{"formula": "In5AlN2Sb4", "sg": "Pm", "case": "neutral Cu interstitial, 24-atom cell, from the pure elements", "xc": "DFT (LDA)", "remark": "doubtful: it includes the strain energy of another functional's geometry", "formation energy [eV]": 0.63}